Task: estimate the LDA result for YScIn2N4 [Pmmm] (Pmm2 order with 62% unlike pairs) (remark: doubtful: it includes the strain energy of another functional's geometry).
Answer: energy difference ΔE with respect to the Pmm2 arrangement having 46% dissimilar-atom pairs 30.84 meV per atom

Q: What does SevenNet-0 (machine-learned potential) give for YScAl₂N₄ [Pmm2, #25] (Pmm2 site ordering, fraction of unlike pairs = 62%)?
A: The energy difference ΔE with respect to the Pmm2 arrangement having 46% dissimilar-atom pairs is 68.51 meV per atom.